A vacancy of O next to a vacancy of O in monoclinic HfO2 [P21/c] (charge -1, spin 1/2, on the O site with 4 Hf at a mean 2.20 Å and the O site with 4 Hf at a mean 2.20 Å, about Ci symmetry, nucleus: Hf with 7 O at 2.04 to 2.24 Å, 4.05 Å from the atom with the most spin, mean of 2 alike) was studied in r2SCAN on HSE06 geometries (remark: hardly checked against measurements for such a metal; the orbital term is left out, and may be large; the isotropic part lacks core polarization), where its A_iso(¹⁷⁷Hf) equals 4.63 MHz and its axial part (A∥ − A_iso)/2 of the ¹⁷⁷Hf hyperfine tensor equals -0.11 MHz.